Simulation summary

Task: estimate the PBEsol (partly with r2SCAN force constants) + T-matrix and Boltzmann transport result for C-site Al (Al_C) in 4H-silicon carbide (Al_C(h) in 4H, charge state +3, 2 unpaired e⁻, off-center, interstitial–vacancy-pair-like, phonon scattering by free carriers omitted, N = 1×10^20 cm^-3) (remark: the same calculation in r2SCAN missed its lab check on dopants that give free carriers; leaves out scattering by the defect's spin or reorientation; from a small supercell, whose images affect the defect strongly).
Answer: mean phonon-defect scattering rate from the mass change alone (2 THz) 0.024 ns⁻¹, mean phonon-defect scattering rate from the mass change alone (3 THz) 0.13 ns⁻¹, mean phonon-defect scattering rate from the mass change alone (4 THz) 0.45 ns⁻¹, mean phonon-defect scattering rate from the mass change alone (6 THz) 3.3 ns⁻¹, mean phonon-defect scattering rate from the mass change alone (8 THz) 18 ns⁻¹ and mean phonon-defect scattering rate from the mass change alone (12 THz) 9.8 ns⁻¹